Computed values

formula & space group & system & functional & remark & E$_f$ [eV/atom] \\
\hline
In$_2$Au$_4$BiSb & Amm2 & (1,1) superlattice & r2SCAN & - & -0.12 \\
NbMo$_3$ & P4/mmm & - & optB86b-vdW & - & -0.08 \\
LaSc$_3$P$_4$ & Cmmm & - & r2SCAN & - & -1.65 \\
MnCoFe2Al8 & P4/mmm & 1 + 1 superlattice & r2SCAN & doubtful & -0.28 \\
Sr$_2$La$_2$CoRh & Amm2 & (1,1) superlattice & r2SCAN+rVV10 & - & -0.14 \\
HfZrTi$_2$Te$_8$ & P2/m & (1,1) superlattice & HSE06+D3(BJ) & doubtful: it includes the strain energy of another functional's geometry & -0.88 \\
YAgSi & P6$_3$/mmc & - & r2SCAN-L & doubtful: it includes the strain energy of another functional's geometry & -0.52 \\
B19 TiAu martensite & - & - & MACE-MPA-0 (machine-learned potential) & - & -0.37 \\
Ba$_4$CuAuAs$_2$ & P4/mmm & (1,1) superlattice & PBEsol & - & -0.75 \\
Cr2Ru2Fe2InGa & P-4m2 & 1 + 1 superlattice & optB86b-vdW & doubtful: it includes the strain energy of another functional's geometry & 0.11 \\
ZnHgAs$_2$P$_2$ & R3m & (2,2) superlattice & WC & doubtful: it includes the strain energy of another functional's geometry & 0.18 \\
SrMg$_2$CuIn & I4mm & - & HSE06 & doubtful: it includes the strain energy of another functional's geometry & -0.18 \\
LiCuAl2Se2S2 & C2 & 1 + 1 superlattice & PET-OMat-S (machine-learned potential) & - & -0.95 \\
NbCd$_3$ & Pm-3m & - & PET-OMat-S (machine-learned potential) & - & 0.13 \\
D022 NbAl3 & I4/mmm & - & MS-PBEl & - & -0.44 \\
Cu$_{10}$InPb & Pmmm & - & MACE-MPA-0 (machine-learned potential) & - & 0.10 \\